| Crystal | Space group | Method | Result |
|---|---|---|---|
| CoRh₅Ti₆ | Cmmm | r2SCAN | net spin moment 0.00 μB per atom |
| Br₃KNaRb | P2₁/m | HSE06 | calculated band gap Eg 5.11 eV |
| Mg4AgGa2 | Cmmm | r2SCAN | mean Bader basin volume V_Bader of Mg 7.8 Å^3; mean Bader basin volume V_Bader of Ag 35.6 Å^3; mean Bader basin volume V_Bader of Ga 36.6 Å^3 |
| CsMn2P6O18 | P-1 | r²SCAN+U | average electron effective mass 7.00 m_0 |